First-principles data

- gas-phase dissociative ionization e⁻ + HfMe(NMe2) → Hf(NMe2) + CH3⁺ + 2 e⁻: CCSD(T)//ωB97X-D3(BJ) (remark: not checked against measurements; the spin-orbit correction may lower a closed shell slightly too much) thermochemical threshold at 0 K 12.86 eV